compound  space group  case  theory  remark  result  experiment
Au₃NbTe₄  P-43m, no. 215  -  r2SCAN50  -  theoretical direct gap E_g,dir 3.662 eV  -
CrRh₂  P6₃/mmc, no. 194  +1% biaxial strain parallel to (11-20)  r²SCAN  -  out-of-plane strain ε_⊥ for the (11-20) orientation -0.520 %  -
ordered CdSe₀.₂Te₀.₈  R3m, no. 160  -2% biaxial strain parallel to (0001)  Stillinger-Weber (force field)  -  strain-induced change in total energy 7.303 meV per atom; half-trace of the in-plane stress tensor (compression negative) -1.823 GPa  -
rock-salt SrSe  -  -  B3PW91  -  theoretical direct gap E_g,dir 4.312 eV  smallest direct gap 4.47 eV (NaCl type, single crystal, 2 K, direct gap at X point)
YCd₂AsO₆  R3, no. 146  -  r²SCAN  -  conduction-band effective mass 0.30 m_e  -
SrTa2O6  P4/mmm  -  GW (G₀W₀@r2SCAN)  -  theoretical direct gap E_g,dir 4.286 eV  SrTa2O6 (orthorhombic, Pnma): band gap 4.4 eV
K2OsO2BrCl3  Fmm2  -  GGA-PBEsol  doubtful: the cell and its end members may not have kept one structure  mixing energy relative to K₂OsO₂Cl₄ and K₂OsO₂Br₄ in the I4/mmm structure 2.245 meV per atom  -
B₂PSb  P-4m2, no. 115  shear strain of +1.12% between the [110] and [001] directions  GW (G₀W₀@PBE)  -  theoretical direct gap E_g,dir 1.183 eV  -